Computed values

CsOs4P3 (P4/mmm) / PBE / V/N 20.1 Å³ per atom
ThPt3B (P4mm) / r2SCAN / V/N 16.7 Å³ per atom
CaCdSi (P6_3/mmc) / r2SCAN / V/N 23.4 Å³ per atom
Ca3Sb2 (calcium antimonide) (Pnma) / r2SCAN+rVV10 / V/N 31.8 Å³ per atom